DFT results

- Sr4MgAg [P4/mmm]: LDA volume 35.1 Å³/atom
- Pt2Ni2CuRu3 intermetallic [Fmmm, No. 69], -1% biaxial strain in the (001) plane: PET-MAD-S 1.6 (machine-learned potential) volume 12.9 Å³/atom